Calculations on AuGaAl [No. 129] with r2SCAN yield an enthalpy of formation of -0.36 eV per atom.
Calculations on Na2MnI2Br2 [Cmmm] with r2SCAN+U yield a V/N of 31.6 Å^3/atom.
Calculations on Cs$_3$Tl$_3$WO$_6$ [No. 146] with HSE06 yield a calculated E$_g$ (direct) of 3.21 eV.
With HSE06+D3, we obtain for Ba2(NO2)(OH)3 [Amm2] a V/N of 13.8 Å^3/atom.
Calculations on Hf3Ge2 [P4/mbm] with r2SCAN yield an enthalpy of formation of -0.76 eV per atom.
With r2SCAN, we obtain for RbIr$_4$Ge$_3$ [No. 123] a density ρ of 11.01 g/cm³, a signed distance to the hull of all other phases (positive above) of 108 meV atom⁻¹, a cohesive energy E$_c$ of 5.30 eV per atom and a N(E$_F$) of 0.27 per eV per atom.
With r2SCAN, we obtain for LiPd4H3 [Immm] a net magnetic moment μ of 0.00 Bohr magnetons per atom.
Calculations on LuAlF$_6$ [No. 148] with r2SCAN yield a static dielectric constant κ of 5.4.